TiNbWRu (Pmmm), Ti_Nb[0], 32-atom cell, from the pure elements by PET-OMAD-S (machine-learned potential) → formation energy -0.3 eV
MgLaPt2Al2 (P-3m1) by vdW-DF-C09 → density of states within about 0.4 eV of the Fermi level 0.575 states/eV per atom
YScAu₂Ga₂, (11-20)-oriented film, about 9 Å thick, with Hg for the outermost Au by BEEF-vdW → work function 4.6 eV
MgCd₄Se₂Te₃ (Cm) by MACE-MPA-0+D3(BJ) (machine-learned potential) → volume 32 Å³ per atom
Ca₄ZnO₅ (I4) by PBEsol (remark: doubtful) → hole mass (harmonic mean over directions) 2.373 m_e
MgCrGaS4 (Imma), neutral Mg vacancy, 28-atom cell, from the pure elements by r2SCAN+rVV10 → formation energy 5.2 eV
CoNi₄Cu (101) (P4/mmm), 7.2 Å film by PBEsol → mean distance to the nearest neighbour 2.375 Å, distance between the film's outermost nuclei 6.130 Å, shortest distance between two atoms 2.318 Å
TiNbZn₂ (P4/mmm), Hᵢ[0], 32-atom cell, from the pure elements by rMS-RPBEl (remark: doubtful: it includes the strain energy of another functional's geometry) → formation energy -0.1 eV
ordered In₀.₂Al₀.₈Sb (100) (I-4m2), 4.4 Å film by r2SCAN → electron affinity 3.6 eV
WCoNi (C2) by r2SCAN → volume 12 Å³ per atom
Ti₁₀ON (P-1) by HSE12 → computed band gap 0.0 eV
In₄BiP₃ (Imma) by r2SCAN → volume 30 Å³ per atom
Ba5Co5O14 (P-3m1), F substituting for O (site 1 of 3), 1 in 14 by PBEsol → substitution energy -1.8 eV
Ag13In3 (Amm2) by r2SCAN+SOC (remark: doubtful) → density of states within about 0.4 eV of the Fermi level 0.252 states/eV per atom
Zn₂Al₃ (P-3m1) by HSE12 → density of states within about 0.4 eV of the Fermi level 0.300 states/eV per atom
SrNi₄P₂ (001) (P4₂/mnm), 3.5 Å film by vdW-DF-cx (remark: doubtful) → density of states within about 0.2 eV of the Fermi level 0.844 states/eV per atom